{"compound": "bcc Mo Σ13 (431)[-111] symmetric tilt grain boundary containing Hf", "system": "Mo substitutional site, 1.7 Å off the boundary plane, 1 solute/1.01 nm²", "method": "r²SCAN", "remark": "this method missed its lab check", "segregation energy from substitutional solution in bulk molybdenum (negative when the solute is bound) [eV]": 0.10}